First-principles data

At the GGA-PBEsol level, ZrPd<sub>2</sub>Sb(10-10) (P6<sub>3</sub>/mmc, No. 194) (slab thickness = 3.8 Å) shows a density of electronic states g(E) within roughly 0.2 eV on either side of the Fermi level of 0.916 states/eV per atom.

According to GGA-PBEsol, a (001) film of Au2Cu3Al2 (about 13 Å thick (on the ordered crystal's own axes), with Si for the outermost Al) has a density of electronic states g(E) within roughly 0.2 eV on either side of the Fermi level of 0.413 states/eV per atom.

According to r2SCAN+SOC, La<sub>2</sub>Al<sub>2</sub>Ge(100) (Cmcm, No. 63) (slab thickness = 8.2 Å) (remark: doubtful: the cells may differ in a second way, such as a distortion that only some of them made, so their differences needn't come from the stated change) has a density of electronic states g(E) within roughly 0.2 eV on either side of the Fermi level of 0.497 states/eV per atom.

At the r²SCAN level, Ta<sub>5</sub>Ru(110) (C2/m, No. 12) (slab thickness = 9.2 Å) shows a density of electronic states g(E) within roughly 0.2 eV on either side of the Fermi level of 0.782 states/eV per atom.

According to MS-B86bl, AuAg(001) (Imma, No. 74) (slab thickness = 16.2 Å) has a density of electronic states g(E) within roughly 0.2 eV on either side of the Fermi level of 0.290 states/eV per atom.

According to GGA-PBEsol, a (010)-oriented slab of MgPdF<sub>4</sub> (~13 Å thick ({110} of the parent tetragonal lattice), outermost F replaced by Br) has a density of electronic states g(E) within roughly 0.2 eV on either side of the Fermi level of 0.857 states/eV per atom.

According to r2SCAN+SOC, SrIrBN(100) (P4/nmm, No. 129) (slab thickness = 9.4 Å) has a density of electronic states g(E) within roughly 0.2 eV on either side of the Fermi level of 0.477 states/eV per atom.

At the r²SCAN level, beta-MoNi<sub>4</sub>(101) (slab thickness = 11.9 Å) shows a density of electronic states g(E) within roughly 0.2 eV on either side of the Fermi level of 0.963 states/eV per atom.